First-principles data

When cinnabar (mercuric sulfide) (#154) ([0001] axis strained uniaxially by +0.75%) is calculated with GW (G₀W₀@HSE06), the calculated direct band gap is 2.677 eV. When unstrained HgS (cinnabar (alpha), P3121) is measured, the band gap is 2.1 eV (direct).

When cubic Cs2KMoF6 (cesium potassium molybdenum fluoride) (#225) is calculated with mBEEF, the magnetic moment per atom is 0.30 μB/atom.